Task: estimate the CCSD(T)//ωB97X-D3(BJ) result for the polar dissociation of an isolated YF3 molecule to YF2⁺ and F⁻ by electron impact (remark: not checked against measurements).
Answer: thermochemical threshold energy at 0 K 9.86 eV